1. Al2Ga2N3P (Cmm2, orthorhombic), +1% biaxial strain in the (001) plane: DFT-PBEsol (remark: without LO-TO splitting) highest Γ-point phonon frequency 590 cm^-1
2. Te2O3F2 (P-1), +2% biaxial strain in the (001) plane: HSE06+D3(BJ) (remark: without LO-TO splitting) highest Γ-point phonon frequency 768 cm^-1